First-principles data

## theta-Al2O3, migration of the zirconium interstitial, path: the lowest for long-range travel along one line, charge +2
HSE06 results
remark: not checked against measurements
migration barrier E_m: 1.77 eV

## InP, oxygen–silicon defect pair (O_{P}–Si_{In}), charge +1, spin 1/2, about Cs symmetry, nucleus: In with 1 O at 2.27 Å and 3 P at 2.55 to 2.65 Å, 4.02 Å from the atom with the most spin
DD-PBE0 on HSE06 geometries results
remark: this charge is never the stable one; the isotropic part lacks core polarization
Fermi contact hyperfine parameter a of ¹¹⁵In: 156 MHz
axial hyperfine parameter b for indium-115 (with A∥ = a + 2b): 12.1 MHz

## C (Fd-3m), S on C's site, charge -1, spin 1/2, about C2v symmetry, nucleus: C with 4 C at 1.54 to 1.55 Å, 4.57 Å from the atom with the most spin, mean of 2 alike
r²SCAN on HSE06 geometries results
remark: probably depends on the cell's size
net spin within the atom's Voronoi cell: 0.004 electrons

## Ga2O3 with an amorphous structure, Ga atom (bonded to 4 O; to 5 O without the defect; 2.78 Å from the defect) at interstitial H (charge -1; as a hydroxyl; nearest metals Ga at 2.4 Å, Ga at 2.6 Å, Ga at 2.6 Å, Ga at 2.7 Å and Ga at 2.8 Å)
r2SCAN results
remark: not checked against measurements; a learned potential made the glass; metals trap two of the electrons; includes a lasting rearrangement of the glass; without the cell's charged background, about 0.2 eV higher per unit of positive charge; with the core hole its sign may differ
Ga 1s XPS binding energy shift (initial-state approximation) referenced to the mean of all Ga sites in the defect-free film: 0.30 eV
Ga 1s binding energy shift in the initial-state approximation, relative to the same atom without the defect: 0.23 eV

## amorphous HfSiO4, reaction Hf-O + CH3OH → Hf-OCH3 + H-O of one molecule with one Hf-O bond, at one 1.98 Å bond picked for a low transition state, with the attacked Hf bonded to 6 O, and the leaving O to 1 Si and 1 Hf at an angle of 142° to the bond, with the molecule beside it, before it reacts
r²SCAN+rVV10 results
remark: a learned potential made the glass; other bonds change too
net Bader charge of the hafnium atom under attack: 2.68 e
net Bader charge on the departing O: -1.49 e
q_Bader(O of the molecule): -1.24 e
Bader charge q(H) of the transferred atom: 0.66 e

## PH3 adsorbate on a GaAs(100)-(2×2) slab ending in As dimers that each hold one H atom, undissociated, 0.78 molecules/nm²
RPBE-D3//r²SCAN+rVV10 results
remark: not checked against measurements
adsorption energy (negative if bound): -0.27 eV

## cubic AlP, bismuth on the aluminum site
DD-RSH-CAM results
closest bismuth–phosphorus distance, charge state +2: 2.57 Å
off-center displacement of Bi (charge state +2): 0.08 Å
closest bismuth–phosphorus distance, charge state +1: 2.62 Å
off-center displacement of Bi (charge state +1): 0.01 Å
closest bismuth–phosphorus distance, charge state 0: 2.65 Å
off-center displacement of Bi (charge state 0): 0.19 Å

## α-cristobalite SiO2(101) slab bearing 4.9 single silanols (≡Si-OH) per square nanometer of surface, band of the Si-O stretch of OH bonded to Si (mixed with the bend of OH bonded to Si; motion of the slab's own bonds; the lower in wavenumber of 2 such; 2 modes per cell) at the reacting site after the step La-O-H* + HfCl4 → La-O-HfCl3* + HCl (earlier: LaCp3 binds at O-H and loses Cp as CpH, then H2O replaces the grafted group's Cp with OH, releasing CpH (twice)), in-plane cell area of 1.6 nm²
rev-vdW-DF2 results
remark: the product may have lower forms
average bond length for the stretching mode: 1.644 Å

## monoclinic HfO2, rhodium on the hafnium site, charge +1, spin 1, about C1 symmetry, nucleus: O with 1 Rh at 2.09 Å and 3 Hf at 2.17 to 2.30 Å, 2.09 Å from the atom with the most spin
r²SCAN on HSE06 geometries results
remark: in a test radical the isotropic part was over 25% off the all-electron value
¹⁷O hyperfine coupling (A_xx + A_yy + A_zz)/3: -3.10 MHz
A_dip(¹⁷O) (A∥ = A_iso + 2A_dip): -2.77 MHz

## Si–N bond cleavage in Si(NHSiH3)F2-NHSiH3 (a silicon nitride cluster model) by OH⁻ with N(CH3)4⁺ in aqueous solution, with 3 extra water molecules treated explicitly, 1 mol L⁻¹ preassembled etchant, via an associative pathway
LC-ωPBE-D3(BJ)/SMD//B3LYP-D4 results
remark: this method missed its lab check; in ωB97M-V/SMD it lies below a neighboring minimum, so is no barrier from that side; the vibrations don't confirm a saddle
relative Gibbs energy of TS1 (Si-O bond forming and H transfer, 25 °C, separated reactants taken as zero): 27.7 kJ/mol

## Ge, silicon–hydrogen defect pair (Si_{Ge}–H_{i}), μ_tot(q = +1) = 0 μB, μ_tot(q = 0) = 1 μB
HSE06 results
remark: one charge is never the lowest (negative U); such energies were too low in their lab check
vertical optical ionization energy, electron to the conduction band, initial charge state 0: 0.18 eV
vertical emission energy for radiative capture of a hole by the defect in charge state 0: 0.62 eV

## layer-doped t-ZrO2 (P42/nmc, Al cation fraction 12.5%, adjacent cation planes parallel to the polar phase's ac plane filled in succession, charge compensated by vacancies on 3.12% of the O sublattice), Zr28Al4O62 cell at its equilibrium lattice parameters
HSE06 on r²SCAN+rVV10 geometries results
remark: the same calculation in r2SCAN+rVV10 missed its lab check; the polar phase is strongly distorted
energy above the polar orthorhombic phase (Pca2_1): -26.1 meV per formula unit